Computed values

[PET-MAD-S 1.6+D3(BJ) (machine-learned potential)] HfRuI4Br2 (C2/m) (remark: doubtful: the cell and its end members may not have kept one structure): energy of mixing ΔE_mix (reference states: HfRuI6 and HfRuBr6, both in space group P-31m) = -2.165 meV/atom